Calculated properties

Pb3S2Te (P-3m1) (P3m1 order with 17% unlike pairs) was studied in mBEEF (remark: doubtful: it includes the strain energy of another functional's geometry), where its energy relative to the P-3m1 order with 33% unlike pairs equals -1.098 meV/atom. Sr2MgTe3 (P-3m1) (P3m1 order with 33% unlike pairs) was studied in WC (remark: doubtful: it includes the strain energy of another functional's geometry), where its energy relative to the P-3m1 order with 33% unlike pairs equals -0.006 meV/atom. Within r2SCAN-L, S3SrY2 (P-3m1) (P3m1 order with 17% unlike pairs) (remark: doubtful: it includes the strain energy of another functional's geometry) is found to have an energy relative to the P-3m1 order with 33% unlike pairs of 7.795 meV/atom. Fr2I3K (P-3m1) (P3m1 order with 17% unlike pairs) was studied in r2SCAN, where its energy relative to the P-3m1 order with 33% unlike pairs equals -0.020 meV/atom.